First-principles data

TmTiGe (space group P4/nmm) | DFT-r2SCAN | site moments without 4f moments (Tm): -0.13 μB | site moments without 4f moments (Ti): 0.71 μB
ErFe2Si2 (space group I4/mmm) | DFT-r2SCAN | site moments without 4f moments (Fe): 2.57 μB | site moments without 4f moments (Si): -0.06 μB
SmCoAsO (space group P4/nmm) | DFT-r2SCAN | site moments without 4f moments (Co): 0.62 μB
HoCu3Mn4O12 (space group Im-3) | r2SCAN+U | site moments without 4f moments (Cu): -0.67 μB | site moments without 4f moments (Mn): 2.87 μB | site moments without 4f moments (O): -0.09 μB
NdRh3B (space group Pm-3m) | DFT-r2SCAN | site moments without 4f moments (Rh): 0.22 μB
Cs2Pr2PaSe6 (space group C2/m) | r2SCAN+rVV10 | site moments without 4f moments (Pa): 0.96 μB
Cs2TmNpSe4 (space group P2/m) | r2SCAN+rVV10 | site moments without 4f moments (Np): 3.73 μB
HoIrF7 (space group P21) | DFT-r2SCAN | site moments without 4f moments (Ir): 0.50 μB